DFT results

1. Fe$_2$GaB$_2$ (Pmmn): DFT-r2SCAN density ρ 7.19 g/cc, decomposition energy (negative if stable) 109 meV per atom, cohesive energy (E$_{coh}$) 5.01 eV/atom, Fermi-level density of states 0.31 per eV per atom
2. Cd$_2$Zn$_3$Se$_3$S$_2$ (P2$_1$): DFT-r2SCAN density ρ 5.06 g/cc, decomposition energy (negative if stable) 27 meV per atom, cohesive energy (E$_{coh}$) 2.85 eV/atom
3. Be$_{18}$ScHf$_{17}$NbTe$_{18}$ (Pmm2): DFT-r2SCAN density ρ 8.11 g/cc, decomposition energy (negative if stable) 70 meV per atom, cohesive energy (E$_{coh}$) 4.74 eV/atom, Fermi-level density of states 0.24 per eV per atom
4. CsSi$_{25}$As$_3$ (P3m1): DFT-r2SCAN density ρ 2.86 g/cc, decomposition energy (negative if stable) 82 meV per atom, cohesive energy (E$_{coh}$) 4.35 eV/atom, Fermi-level density of states 0.19 per eV per atom